First-principles data

* the (338)[1-10] symmetric tilt grain boundary in C11b WSi2: r2SCAN (remark: a lower structure may exist) shortest Si-Si distance 2.25 Å, shortest Si-W distance 2.40 Å, shortest W-W distance 2.67 Å